{"formula": "Cs2SnBrI3", "sg": "Immm", "case": "(100) surface, 14.4 Å film", "xc": "DFT (LDA)", "remark": "doubtful: it includes the strain energy of another functional's geometry", "surface energy [J/m²]": 0.1}
{"formula": "Ga4BP5 (11-20)", "sg": "R3m", "case": "7.4 Å thick", "xc": "rMS-RPBEl", "remark": "doubtful: it includes the strain energy of another functional's geometry", "surface energy [J/m²]": 0.5}
{"formula": "half-Heusler ZrNiGe", "sg": "F-43m", "case": "(110) surface, 10.3 Å film", "xc": "r2SCAN+rVV10", "surface energy [J/m²]": 2.5}
{"formula": "SrIrGaO6 (11-20)", "sg": "P312", "case": "5.1 Å thick", "xc": "DFT (LDA)", "remark": "doubtful: it includes the strain energy of another functional's geometry", "surface energy [J/m²]": 0.9}
{"formula": "ScNiSi3", "sg": "Cmmm", "case": "(100) surface, 5.7 Å film", "xc": "BEEF-vdW", "remark": "doubtful: it includes the strain energy of another functional's geometry", "surface energy [J/m²]": 1.6}
{"formula": "GeTe2 (110)", "sg": "I-42d", "case": "12.4 Å thick", "xc": "HSE12", "remark": "doubtful: it includes the strain energy of another functional's geometry", "surface energy [J/m²]": 0.4}
{"formula": "SrZnSb2", "sg": "I4/mmm", "case": "(100) surface, 6.5 Å film", "xc": "PET-OMat-S (machine-learned potential)", "surface energy [J/m²]": 0.5}
{"formula": "LaRhNiP2 (100)", "sg": "P4/nmm", "case": "8.1 Å thick", "xc": "HISS", "remark": "doubtful: it includes the strain energy of another functional's geometry", "surface energy [J/m²]": 1.1}
{"formula": "TaV3Ga2C2 (11-20)", "sg": "P3m1", "case": "7.4 Å thick", "xc": "DFT-PBEsol", "surface energy [J/m²]": 2.9}
{"formula": "Ga5N2P2Sb", "sg": "R3m", "case": "(11-20) surface, 5.5 Å film", "xc": "DFT-PBEsol", "surface energy [J/m²]": 0.5}
{"formula": "Hf3Cu (110)", "sg": "P4/mmm", "case": "4.4 Å thick", "xc": "DFT (r2SCAN)", "surface energy [J/m²]": 1.8}
{"formula": "Sr3SeTe2 (100)", "sg": "Immm", "case": "9.1 Å thick", "xc": "SevenNet-0 (machine-learned potential)", "surface energy [J/m²]": 0.5}
{"formula": "La2FeAlO6 (100)", "sg": "I4/m", "case": "5.4 Å thick", "xc": "hybrid DFT (HSE06)", "remark": "not the ground state", "surface energy [J/m²]": 1.0}
{"formula": "SrPtTeO6 (11-20)", "sg": "P312", "case": "7.9 Å thick", "xc": "hybrid DFT (HSE06)", "surface energy [J/m²]": 1.6}
{"formula": "MnRhCoGa (110)", "sg": "F-43m", "case": "8.2 Å thick", "xc": "MACE-MPA-0 (machine-learned potential)", "surface energy [J/m²]": 1.8}
{"formula": "Au2PdSn (100)", "sg": "I-4m2", "case": "6.1 Å thick", "xc": "DFT-PBEsol", "surface energy [J/m²]": 1.1}
{"formula": "BaCaGe (100)", "sg": "Pnma", "case": "17.0 Å thick", "xc": "hybrid DFT (HSE06)", "remark": "doubtful: it includes the strain energy of another functional's geometry", "surface energy [J/m²]": 0.9}
{"formula": "HgIn4P4S (11-20)", "sg": "R3m", "case": "6.2 Å thick", "xc": "PET-MAD-S 1.6 (machine-learned potential)", "surface energy [J/m²]": 0.7}
{"formula": "RbSrCl2Br", "sg": "P4/mbm", "case": "(100) surface, 11.4 Å film", "xc": "WC", "remark": "doubtful: it includes the strain energy of another functional's geometry", "surface energy [J/m²]": 0.3}
{"formula": "La2PAs", "sg": "R-3m", "case": "(11-20) surface, 6.4 Å film", "xc": "vdW-DF-C09", "remark": "doubtful: it includes the strain energy of another functional's geometry", "surface energy [J/m²]": 1.5}
{"formula": "BeO", "sg": "P63/m", "case": "(0001) surface, 6.9 Å film", "xc": "DFT-PBEsol", "surface energy [J/m²]": 1.3}
{"formula": "SrV3O8 (110)", "sg": "C2/m", "case": "4.7 Å thick", "xc": "DFT (r2SCAN)", "surface energy [J/m²]": 0.5}
{"formula": "AgOF (010)", "sg": "C2/m", "case": "7.2 Å thick", "xc": "HISS", "remark": "doubtful: it includes the strain energy of another functional's geometry", "surface energy [J/m²]": 0.2}
{"formula": "Y2SiSe (001)", "sg": "I41/amd", "case": "8.6 Å thick", "xc": "hybrid DFT (HSE06)", "remark": "doubtful: it includes the strain energy of another functional's geometry", "surface energy [J/m²]": 0.7}